{"formula": "aluminum indium gallium oxide Al2InGaO6", "sg": "R3, rhombohedral", "xc": "RPBE", "remark": "doubtful: it includes the strain energy of another functional's geometry", "alloy formation enthalpy from the R3c parent compounds AlGaO3 and AlInO3 [meV/atom]": 15.01}